clean (100)-oriented TiN surface, MoCl5 adsorbed on a full inhibitor layer of trichloro(propyl)silane (bound by Si(nPr)Cl3 → SiC3H7Cl2* + Cl*; 1.7 per nm²), less one molecule per cell,, slab cell with a surface area of 1.78 nm² / r²SCAN+rVV10 (remark: its electronic state is in doubt) / nearest-neighbor distance from the molecule's Cl to surface Ti: 2.40 angstrom / height of the precursor's Mo relative to the undisturbed layer's topmost non-H atom: -3.4 angstrom / adsorbate net charge from Bader analysis: -1.33 e